First-principles data

| Formula | Space group | Case | Theory | Result | lab value |
|---|---|---|---|---|---|
| Au$_3$K$_2$BH$_4$ | P3, trigonal | - | r2SCAN+rVV10 | minimum principal-axis plasma energy ħω_p,min 0.49 eV; flat-surface solar absorptance 45 %; plasmonic quality factor −ε$_1$/ε$_2$ at 633 nm 0.80; power reflection coefficient at 633 nm 48 %; visible light transmission (VLT) at 10 nm film thickness 75 %; reflectance difference between polarizations at 633 nm 53 points | - |
| BaPtSb | P63/mmc | element: Sb | a learned potential, harmonic, on a structure that the potential relaxed and DFT didn't | wavenumber of the lowest-lying q = 0 optical phonon computed with an ML potential (negative for an unstable mode) 48 1/cm; MLIP highest zone-center phonon frequency without the non-analytical correction 186 1/cm; lowest phonon frequency at cell-doubling wavevectors from a machine-learning potential (negative if imaginary) 30 1/cm; most negative phonon frequency (MLIP, 0 if no imaginary modes) 0 1/cm; highest phonon wavenumber calculated with a machine-learning force field 189 1/cm; first moment of the normalised phonon DOS from a machine-learned potential 96 1/cm | - |
| Ta$_2$InS$_4$ | P3m1, trigonal | wavelength: 633, thickness: 10 | r2SCAN+rVV10 | CIE 1976 a,b chroma 14; flat-surface solar absorptance 52 %; visible light transmittance of a 10 nm thick film 59 %; hyperbolic bandwidth 0.62 eV | - |
| InS | Pnnm | - | DFT (r2SCAN) | ΔH$_f$ -0.71 eV per atom | formation enthalpy = -133.9 kJ/mol (298 K) |
| TiReAl | I4mm | - | DFT-PBEsol | magnetization M 0.00 μB per atom | - |
| V$_6$Ra$_{10}$O$_{25}$ | P$\bar{6}$, hexagonal | element: O | DFT (r2SCAN) | average screening-induced shift of the oxygen 1s level 1.42 eV | - |
| AuNa$_2$P | Cmcm, orthorhombic | - | optB86b-vdW | ΔH$_f$ -0.48 eV per atom | - |
| HgMoO$_4$ (mercuric molybdate) | C2/c, monoclinic | - | r2SCAN+D4 | calculated density 7.35 g/cm3; energy relative to competing phases -66 meV/atom | - |